First-principles data

| Formula | System | Method | Remark | Transition level above valence band of amorphous In3GaZn2O8 (+1/0) [eV] |
|---|---|---|---|---|
| In-on-Hf substitutional defect near the amorphous HfO2/amorphous In3GaZn2O8 heterointerface | 2.1 Å into the amorphous HfO2 from interface 2, at a site bonded to 7 O | HISS | one site in one model; a metastable level in HSE06; involves a charge at which the stack's own anions bond to each other; the same calculation in HSE06 missed its lab check | 2.27 |